DFT results

formula; system; method; remark; surface stress along the 5.09 Å cell edge (tensile positive) [N/m]; surface stress f⊥ (perpendicular to the 5.09 Å cell edge, positive for tension) [N/m]; magnitude of the surface stress fxy (x along the 5.09 Å cell edge) [N/m]
unsupported 6-cation-layer HfO₂ (010) slab cleaved from the monoclinic P21/c phase; NH₃ adsorbed on both faces, 1 per 26 Å² on each; r²SCAN+rVV10; not checked against measurements; -0.12; 1.77; 1.32